Simulation summary

Compound	Space group	Case	Theory	Remark	Result
hexagonal Ni2Si3	P63/mmc, #194	-	PBEsol+DMFT	-	largest persistent d-electron local moment in the paramagnet 0.020 Bohr magnetons; largest instantaneous d-shell moment m_inst 0.970 Bohr magnetons; mass enhancement m*/m 1.075
L12 CrPd3	Pm-3m	+2.25% shear strain between [110] and [001]	PBEsol+DMFT	not the ground state	largest persistent d-electron local moment in the paramagnet 4.286 Bohr magnetons; largest instantaneous d-shell moment m_inst 4.382 Bohr magnetons
K2TlVSe4	I-42m	+1% uniaxial strain along [001]	PBEsol+DMFT	-	largest persistent d-electron local moment in the paramagnet 0.000 Bohr magnetons; largest instantaneous d-shell moment m_inst 1.737 Bohr magnetons
tetragonal Al2MoNb	P4/mmm, #123	-	PBEsol+DMFT	-	largest persistent d-electron local moment in the paramagnet 0.151 Bohr magnetons; largest instantaneous d-shell moment m_inst 1.740 Bohr magnetons; mass enhancement m*/m 1.125
Mg3VO4	Cmmm	-	PBEsol+DMFT	not the ground state	largest persistent d-electron local moment in the paramagnet 2.912 Bohr magnetons; largest instantaneous d-shell moment m_inst 2.986 Bohr magnetons
cubic LaPd2Y	Fm-3m, #225	-	PBEsol+DMFT	-	largest persistent d-electron local moment in the paramagnet 0.015 Bohr magnetons; largest instantaneous d-shell moment m_inst 0.740 Bohr magnetons; mass enhancement m*/m 1.008
tetragonal Co6LuScTi4	I4/mmm, #139	-	PBEsol+DMFT	-	largest persistent d-electron local moment in the paramagnet 0.408 Bohr magnetons; largest instantaneous d-shell moment m_inst 1.617 Bohr magnetons; mass enhancement m*/m 1.613
half-Heusler RhSbZr	-	-	PBEsol+DMFT	-	largest persistent d-electron local moment in the paramagnet 0.000 Bohr magnetons; largest instantaneous d-shell moment m_inst 1.171 Bohr magnetons
Mg2Ni4AsP3	Amm2	-	PBEsol+DMFT	-	largest persistent d-electron local moment in the paramagnet 0.046 Bohr magnetons; largest instantaneous d-shell moment m_inst 0.954 Bohr magnetons; mass enhancement m*/m 1.175
trigonal CoO2Se2Sr2Zn	P3m1, #156	uniaxially strained by -0.5% along [11-20]	PBEsol+DMFT	not the ground state	largest persistent d-electron local moment in the paramagnet 2.838 Bohr magnetons; largest instantaneous d-shell moment m_inst 2.871 Bohr magnetons
CoC2N2S2	C2/m	at 1.5 GPa	PBEsol+DMFT	-	largest persistent d-electron local moment in the paramagnet 2.760 Bohr magnetons; largest instantaneous d-shell moment m_inst 2.820 Bohr magnetons
Zr7Cr	Cmmm	on the lattice of Ta7Cr	PBEsol+DMFT	-	largest persistent d-electron local moment in the paramagnet 0.480 Bohr magnetons; largest instantaneous d-shell moment m_inst 2.008 Bohr magnetons; mass enhancement m*/m 1.093
monoclinic O7Sc2V2	C2/m, #12	-	PBEsol+DMFT	-	largest persistent d-electron local moment in the paramagnet 0.816 Bohr magnetons; largest instantaneous d-shell moment m_inst 1.607 Bohr magnetons; mass enhancement m*/m 2.591
BaRu2P2	Fmmm	-	PBEsol+DMFT	-	largest persistent d-electron local moment in the paramagnet 0.034 Bohr magnetons; largest instantaneous d-shell moment m_inst 1.436 Bohr magnetons; mass enhancement m*/m 1.091
tetragonal Co2GaY3	P4/mmm, #123	under biaxial strain of -1.5% in the (001) plane	PBEsol+DMFT	-	largest persistent d-electron local moment in the paramagnet 0.570 Bohr magnetons; largest instantaneous d-shell moment m_inst 1.524 Bohr magnetons; mass enhancement m*/m 2.119
hexagonal CNb2Zn	P63/mmc, #194	under biaxial strain of -1% in the (10-10) plane	PBEsol+DMFT	-	largest persistent d-electron local moment in the paramagnet 0.071 Bohr magnetons; largest instantaneous d-shell moment m_inst 1.705 Bohr magnetons; mass enhancement m*/m 1.091
hexagonal AlCo6P4	P-6m2, #187	-	PBEsol+DMFT	-	largest persistent d-electron local moment in the paramagnet 0.139 Bohr magnetons; largest instantaneous d-shell moment m_inst 1.361 Bohr magnetons; mass enhancement m*/m 1.323
hexagonal CRhV2	P63/mmc, #194	-	PBEsol+DMFT	-	largest persistent d-electron local moment in the paramagnet 0.139 Bohr magnetons; largest instantaneous d-shell moment m_inst 1.770 Bohr magnetons; mass enhancement m*/m 1.190
D019 Co3W	-	-	PBEsol+DMFT	-	largest persistent d-electron local moment in the paramagnet 0.234 Bohr magnetons; largest instantaneous d-shell moment m_inst 1.462 Bohr magnetons; mass enhancement m*/m 1.520
orthorhombic CoLaSi2	Cmcm, #63	-	PBEsol+DMFT	-	largest persistent d-electron local moment in the paramagnet 0.377 Bohr magnetons; largest instantaneous d-shell moment m_inst 1.413 Bohr magnetons; mass enhancement m*/m 1.570
orthorhombic Pb3Ru5	Cmmm, #65	-	PBEsol+DMFT	-	largest persistent d-electron local moment in the paramagnet 1.165 Bohr magnetons; largest instantaneous d-shell moment m_inst 1.835 Bohr magnetons; mass enhancement m*/m 1.977
tetragonal AlBTaTi2	P4/mmm, #123	-	PBEsol+DMFT	-	largest persistent d-electron local moment in the paramagnet 0.127 Bohr magnetons; largest instantaneous d-shell moment m_inst 1.596 Bohr magnetons; mass enhancement m*/m 1.126
cubic CdInRh2	Fm-3m, #225	-	PBEsol+DMFT	-	largest persistent d-electron local moment in the paramagnet 0.053 Bohr magnetons; largest instantaneous d-shell moment m_inst 1.116 Bohr magnetons; mass enhancement m*/m 1.175
tetragonal FeMn4	I4/m, #87	-	PBEsol+DMFT	not the ground state	largest persistent d-electron local moment in the paramagnet 0.573 Bohr magnetons; largest instantaneous d-shell moment m_inst 2.101 Bohr magnetons; mass enhancement m*/m 1.741
Fe3PtNi2	P3m1	-	PBEsol+DMFT	-	largest persistent d-electron local moment in the paramagnet 2.385 Bohr magnetons; largest instantaneous d-shell moment m_inst 2.672 Bohr magnetons
LaCoZn	P-6m2	-	PBEsol+DMFT	-	largest persistent d-electron local moment in the paramagnet 0.381 Bohr magnetons; largest instantaneous d-shell moment m_inst 1.458 Bohr magnetons; mass enhancement m*/m 1.428
W2NbVTe8	Imm2	-	PBEsol+DMFT	-	largest persistent d-electron local moment in the paramagnet 1.201 Bohr magnetons; largest instantaneous d-shell moment m_inst 2.191 Bohr magnetons; mass enhancement m*/m 1.811
orthorhombic distrontium cuprate	Immm, #71	+2% biaxial strain in (010), no Poisson relaxation	PBEsol+DMFT	-	largest persistent d-electron local moment in the paramagnet 0.157 Bohr magnetons; largest instantaneous d-shell moment m_inst 0.762 Bohr magnetons; mass enhancement m*/m 1.668
monoclinic S2Se2SnV	Pm, #6	external pressure of 6 GPa	PBEsol+DMFT	-	largest persistent d-electron local moment in the paramagnet 0.892 Bohr magnetons; largest instantaneous d-shell moment m_inst 1.969 Bohr magnetons; mass enhancement m*/m 1.753
orthorhombic Hf4NiZn	Cmmm, #65	at the lattice parameters of Hf4PdZn	PBEsol+DMFT	-	largest persistent d-electron local moment in the paramagnet 0.083 Bohr magnetons; largest instantaneous d-shell moment m_inst 1.027 Bohr magnetons; mass enhancement m*/m 1.075
TiS3	Cmcm	-1.5% biaxial strain in the (010) plane	PBEsol+DMFT	-	largest persistent d-electron local moment in the paramagnet 0.042 Bohr magnetons; largest instantaneous d-shell moment m_inst 1.488 Bohr magnetons
cubic HfIrMoZr	F-43m, #216	-	PBEsol+DMFT	-	largest persistent d-electron local moment in the paramagnet 0.208 Bohr magnetons; largest instantaneous d-shell moment m_inst 1.689 Bohr magnetons; mass enhancement m*/m 1.102